* Co$_4$PdAl$_5$ (space group No. 123), (101) face, d$_{slab}$ = 11.0 Å: PBEsol (remark: doubtful: the differences between the cells may be largely numerical noise or rounding) E$_{vac}$ − E$_F$ 4.15 eV
* AuAl8 (space group I4/mmm), (001) surface, 8.0 Å film: HSE03 E$_{vac}$ − E$_F$ 4.47 eV
* Au$_2$Cu$_3$InSn$_6$ (space group No. 148), (11$\bar{2}$0) face, d$_{slab}$ = 7.5 Å: HSE12s E$_{vac}$ − E$_F$ 4.39 eV
* Sc$_3$Rh$_2$ (space group No. 164), (0001) face, d$_{slab}$ = 5.5 Å: LDA E$_{vac}$ − E$_F$ 2.98 eV
* Hf2Mo3Si4 (space group P21/c), (010) surface, 10.0 Å film: HSEsol E$_{vac}$ − E$_F$ 3.77 eV
* WMoIrAg (space group Pmm2), (010) surface, 20.2 Å film: r2SCAN E$_{vac}$ − E$_F$ 4.93 eV
* Ba$_8$ZnGa$_2$ (space group No. 12), (110) face, d$_{slab}$ = 11.0 Å: HSE06 E$_{vac}$ − E$_F$ 2.30 eV
* Nb6FeAs2 (space group P-62m), (10-10) surface, 6.1 Å film: HSE06 E$_{vac}$ − E$_F$ 4.27 eV
* La$_4$GaSb (space group No. 15), (100) face, d$_{slab}$ = 12.3 Å: HISS E$_{vac}$ − E$_F$ 2.57 eV
* MnCo$_4$Ni$_4$ (space group No. 139), (100) face, d$_{slab}$ = 14.8 Å: PBEsol E$_{vac}$ − E$_F$ 4.61 eV
* Mn$_2$Fe (space group No. 15), (001) face, d$_{slab}$ = 3.9 Å: r2SCAN+rVV10 E$_{vac}$ − E$_F$ 5.17 eV
* Mg5Pd6Sn (space group P2/m), (001) surface, 6.6 Å film: r2SCAN E$_{vac}$ − E$_F$ 4.20 eV
* BaMg$_2$Ag$_2$Ga$_2$ (space group No. 166), (11$\bar{2}$0) face, d$_{slab}$ = 11.3 Å: HISS E$_{vac}$ − E$_F$ 3.71 eV
* Pd$_3$S$_2$ (space group No. 155), (0001) face, d$_{slab}$ = 10.3 Å: PBEsol E$_{vac}$ − E$_F$ 5.39 eV
* FeB-type hafnium monosilicide, (001) face, d$_{slab}$ = 7.8 Å: r2SCAN E$_{vac}$ − E$_F$ 4.08 eV
* Sc2CoSi2 (space group P4/mbm), (100) surface, 15.2 Å film: r2SCAN+rVV10 E$_{vac}$ − E$_F$ 3.56 eV
* Au$_4$Cu$_4$Ge (space group No. 139), (001) face, d$_{slab}$ = 3.8 Å: HSE06 E$_{vac}$ − E$_F$ 4.65 eV
* Y$_2$Fe$_3$Si (space group No. 194), (10$\bar{1}$0) face, d$_{slab}$ = 13.2 Å: PBEsol E$_{vac}$ − E$_F$ 3.02 eV
* ScIrAl$_2$ (space group No. 63), (001) face, d$_{slab}$ = 14.0 Å: r2SCAN+SOC E$_{vac}$ − E$_F$ 4.05 eV
* AgCuAl$_3$ (space group No. 164), (10$\bar{1}$0) face, d$_{slab}$ = 11.0 Å: BLYP E$_{vac}$ − E$_F$ 3.91 eV
* LaBi$_2$Sb$_2$ (space group No. 63), (100) face, d$_{slab}$ = 6.7 Å: PBEsol E$_{vac}$ − E$_F$ 3.99 eV
* BaZnSn (space group P63/mmc), (11-20) surface, 7.0 Å film: PBEsol E$_{vac}$ − E$_F$ 3.46 eV
* Ag$_3$Zn$_3$Al (space group No. 176), (0001) face, d$_{slab}$ = 8.9 Å: r2SCAN E$_{vac}$ − E$_F$ 4.53 eV
* Ni2AuSn2Sb2 (space group R-3m), (0001) surface, 8.8 Å film: PBEsol E$_{vac}$ − E$_F$ 4.52 eV